First-principles data

r2SCAN gives a nearest-neighbor Si$_{\mathrm{C}}$–V$_{\mathrm{C}}$ pair in 4H-SiC (P6$_3$mc, hexagonal) (4H structure, net charge 0, on one carbon site having 4 silicon atoms 1.89 Å away and another having 4 between 1.88 and 1.90 Å away) (remark: such values missed their lab check) an initial-state C 1s BE shift vs. the perfect crystal (avg. of 4 atoms, 2.8 Å from defect center) of -0.08 eV, an initial-state C 1s BE shift vs. the perfect crystal (avg. of 2 atoms, 3.3 Å from defect center) of 0.46 eV, a C 1s initial-state CLS (binding-energy scale, perfect-crystal reference) of one atom at a distance of 4.0 Å from the defect centre of -0.03 eV and a C 1s initial-state CLS (binding-energy scale, perfect-crystal reference) of one atom at a distance of 4.4 Å from the defect centre of 0.45 eV.